Computed values

Ge5Si3 [P3m1], neutral Ge vacancy (site 5 of 5), 32-atom cell, Si-rich by DFT-PBEsol -> formation energy 3.03 eV
HfPtS2Se2 [Imm2], (110) surface, 10.6 Å film by RPBE -> ionization potential 5.60 eV